First-principles data

- InGaZnO4 in the amorphous state, O atom (bonded to 2 In and 1 Ga; 3.17 Å from the defect) at interstitial H (charge -1; as a hydroxyl; nearest metals Ga at 2.5 Å, Ga at 2.5 Å, Zn at 2.6 Å, Zn at 3.0 Å and In at 3.3 Å): r²SCAN (remark: such values missed their lab check; a learned potential made the glass; it may ionize in a larger cell; metals trap two of the electrons, and in HSE06 such forms are almost never as stable as charge +1; includes a lasting rearrangement of the glass) ¹⁷O quadrupolar coupling constant C_Q 5.64 MHz, asymmetry parameter η of the electric field gradient tensor 0.50
- amorphous InGaZnO_x (In/Ga/Zn molar ratio 2/1/2), O atom (bonded to 2 In, 1 Ga and 1 Zn at 2.00 to 2.18 Å), defect-free quenched configuration #4: LAK on r2SCAN geometries (remark: such values missed their lab check; a learned potential made the glass) ¹⁷O quadrupolar coupling constant C_Q 2.65 MHz
- amorphous InGaZnO_x (In/Ga/Zn molar ratio 4/2/3), O atom (bonded to 2 In and 2 Ga; 3.72 Å from the defect) at interstitial H (charge +1; as a hydroxyl; nearest metals Zn at 2.3 Å, Zn at 2.4 Å, Zn at 2.4 Å, In at 2.5 Å and Ga at 3.0 Å): HSE06 on r2SCAN geometries (remark: such values missed their lab check; a learned potential made the glass) ¹⁷O quadrupolar coupling constant C_Q 3.55 MHz
- amorphous InGaZnO_x (In/Ga/Zn molar ratio 3/1/1), O atom (bonded to 3 In and 1 Zn; 3.89 Å from the defect) at interstitial H (charge -1; as H on metal; nearest metals In at 1.8 Å, In at 2.2 Å, Ga at 2.6 Å, In at 2.8 Å and In at 3.4 Å): r²SCAN (remark: such values missed their lab check; a learned potential made the glass; usually not the lowest form at this charge; includes a lasting rearrangement of the glass) ¹⁷O quadrupolar coupling constant C_Q 3.58 MHz, asymmetry parameter η of the electric field gradient tensor 0.63
- amorphous InGaZnO_x (In/Ga/Zn molar ratio 1/2/1), O atom (bonded to 1 In, 1 Ga and 1 Zn; 2.75 Å from the defect) at interstitial H (charge +1; as a hydroxyl; nearest metals Zn at 2.4 Å, Ga at 2.4 Å, In at 2.4 Å, Ga at 2.8 Å and In at 2.8 Å): r²SCAN (remark: such values missed their lab check; a learned potential made the glass) ¹⁷O quadrupolar coupling constant C_Q 5.54 MHz, asymmetry parameter η of the electric field gradient tensor 0.40
- Ga2O3 in the amorphous state, O atom (bonded to 3 Ga; 3.73 Å from the defect) at interstitial H (charge -1; as H on metal; nearest metals Ga at 1.6 Å, Ga at 1.9 Å, Ga at 2.8 Å, Ga at 2.9 Å and Ga at 2.9 Å): LAK on r2SCAN geometries (remark: such values missed their lab check; a learned potential made the glass; usually not the lowest form at this charge) ¹⁷O quadrupolar coupling constant C_Q 5.02 MHz
- a-Ga-Zn-O (cation ratio Ga:Zn = 1:5), O atom (bonded to 4 Zn; 3.66 Å from the defect) at an O vacancy holding one H (charge -1; as H on metal; the missing O was bonded to 4 Zn; nearest metals Zn at 1.4 Å, Zn at 1.6 Å, Zn at 1.8 Å, Zn at 2.2 Å and Zn at 3.6 Å): r²SCAN (remark: such values missed their lab check; a learned potential made the glass; metals trap two of the electrons, and in HSE06 such forms are almost never as stable as charge +1) ¹⁷O quadrupolar coupling constant C_Q -3.04 MHz, asymmetry parameter η of the electric field gradient tensor 0.17
- amorphous InGaZnO_x (In/Ga/Zn molar ratio 5/1/3), O atom (of a hydroxyl; neighbours Zn at 2.04 Å (which has 4 O), Zn at 2.11 Å (4 O), In at 2.30 Å (5 O); H at 0.991 Å; 0.99 Å from the defect) at an O vacancy holding two H (charge +2; as one H on metal and a hydroxyl; the missing O was bonded to 2 In and 1 Zn; nearest metals In at 2.0 Å, In at 2.1 Å, Zn at 2.3 Å, In at 3.2 Å and Zn at 3.3 Å): LAK on r2SCAN geometries (remark: such values missed their lab check; a learned potential made the glass) ¹⁷O quadrupolar coupling constant C_Q -4.74 MHz, asymmetry parameter η of the electric field gradient tensor 0.37
- amorphous InGaZnO_x (In/Ga/Zn molar ratio 3/1/2), O atom (bonded to 2 In and 1 Zn; 3.85 Å from the defect) at interstitial H (charge -1; as H on metal; nearest metals Zn at 1.8 Å, In at 1.9 Å, In at 2.8 Å, Zn at 3.1 Å and Ga at 3.3 Å): HSE06 on r2SCAN geometries (remark: such values missed their lab check; a learned potential made the glass; usually not the lowest form at this charge) ¹⁷O quadrupolar coupling constant C_Q 4.35 MHz
- amorphous InGaZnO_x (In/Ga/Zn molar ratio 2/2/1), O atom (bonded to 1 In, 2 Ga and 1 Zn at 1.85 to 2.35 Å), defect-free quenched configuration #1: HSE06 on r2SCAN geometries (remark: such values missed their lab check; a learned potential made the glass) ¹⁷O quadrupolar coupling constant C_Q 2.47 MHz
- amorphous InGaZnO_x (In/Ga/Zn molar ratio 1/3/6), O atom (bonded to 1 In, 1 Ga and 1 Zn; 3.63 Å from the defect) at an O vacancy (charge +2; the missing O was bonded to 1 In, 1 Ga and 1 Zn; nearest metals Ga at 2.3 Å, Zn at 2.4 Å, In at 2.5 Å, Ga at 2.7 Å and Zn at 3.2 Å): HSE06 on r2SCAN geometries (remark: such values missed their lab check; a learned potential made the glass) ¹⁷O quadrupolar coupling constant C_Q 5.95 MHz
- a-In-Zn-O (cation ratio In:Zn = 5:1), O atom (bonded to 3 In at 2.08 to 2.13 Å), defect-free quenched configuration #2: LAK on r2SCAN geometries (remark: such values missed their lab check; a learned potential made the glass) ¹⁷O quadrupolar coupling constant C_Q 3.93 MHz
- a-In-Zn-O (cation ratio In:Zn = 1:3), O atom (bonded to 4 Zn at 1.91 to 2.00 Å), defect-free quenched configuration #2: HSE06 on r2SCAN geometries (remark: such values missed their lab check; a learned potential made the glass) ¹⁷O quadrupolar coupling constant C_Q -1.29 MHz
- a-In-Ga-O (cation ratio In:Ga = 3:1), O atom (bonded to 3 In; 3.60 Å from the defect) at an O vacancy (charge +2; the missing O was bonded to 4 In; nearest metals In at 2.3 Å, In at 2.3 Å, In at 2.5 Å, In at 3.0 Å and In at 3.2 Å): r²SCAN (remark: such values missed their lab check; a learned potential made the glass; includes a lasting rearrangement of the glass) ¹⁷O quadrupolar coupling constant C_Q 4.66 MHz, asymmetry parameter η of the electric field gradient tensor 0.33
- amorphous InGaZnO_x (In/Ga/Zn molar ratio 2/3/1), O atom (bonded to 1 In and 2 Ga; 3.66 Å from the defect) at interstitial H (charge -1; as a hydroxyl; nearest metals Ga at 2.5 Å, Ga at 2.7 Å, In at 2.8 Å, In at 3.0 Å and Ga at 3.2 Å): HSE06 on r2SCAN geometries (remark: such values missed their lab check; a learned potential made the glass; it may ionize in a larger cell; metals trap two of the electrons, and in HSE06 such forms are almost never as stable as charge +1) ¹⁷O quadrupolar coupling constant C_Q 5.24 MHz
- amorphous InGaZnO_x (In/Ga/Zn molar ratio 2/1/1), O atom (bonded to 1 Ga and 3 Zn at 1.88 to 2.20 Å), defect-free quenched configuration #4: LAK on r2SCAN geometries (remark: such values missed their lab check; a learned potential made the glass) ¹⁷O quadrupolar coupling constant C_Q 3.18 MHz